formula & system & method & remark & BE(Hf 4f7/2) relative to E$_{vac}$ of the surface prior to adsorption (single-line experimental calibration) [eV] \\
\hline
hydroxylated monoclinic HfO2(-111), with 2.3 terminal OH and 2.3 bridging OH per nm² & surface Hf atom (bonded to 6 O, and to O of the adsorbate; 1.6 Å below the adsorbate-free surface's top heavy atom; one of 2 alike) beside the adsorbed product of the step O-Si(OEt)3* + H2O → O-Si(OH)(OEt)2* + EtOH (earlier: Si(OEt)4 binds at O-H and loses OEt as EtOH), coverage 0.76 per nm² & PBEsol ΔSCF on r²SCAN+rVV10 geometries & its lab check passed, but had no case like this; its calibration, in a metal, may not carry over; the product may have lower forms; less sure for a transition metal in a compound & 21.15 \\
β-phase Si$_{3}$N$_{4}$(0001) with F and NH densities of 6.0 and 6.0 per nm² & Hf atom (in C11H13Hf; bonded to 11 C, and to F of the surface) of reacted HfCp2Me2 (split into C11H13FHf (with F from the slab, with no bond to the surface) and CH3 (on Si)), coverage 0.67 per nm² & HSE06 ΔSCF on r²SCAN+rVV10 geometries & its lab check passed, but had no case like this; its calibration, in a metal, may not carry over; other products may be lower; less sure for a transition metal in a compound & 21.31 \\
amorphous Al$_{2}$O$_{3}$ with 7.2 OH groups/nm² & Hf atom (in C16H41HfN4; bonded to 4 N, and to O of the surface) of reacted Hf(NEt2)4 (turned into C16H41HfN4 (with H from the slab, on O)), coverage 0.45 per nm² & HSE06 ΔSCF on r²SCAN+rVV10 geometries & its lab check passed, but had no case like this; one small patch, and a learned potential made the glass; the surface is metastable, as it has a lower form; its calibration, in a metal, may not carry over; other products may be lower; less sure for a transition metal in a compound & 20.03 \\